Calculated properties

| compound | space group | functional | lowest Γ-point phonon frequency excluding acoustic modes (imaginary reported as negative) [cm⁻¹] |
|---|---|---|---|
| Ta2Si2CGe3 | Cmm2, orthorhombic | PET-MAD-S 1.6 (machine-learned potential) | 37.61 |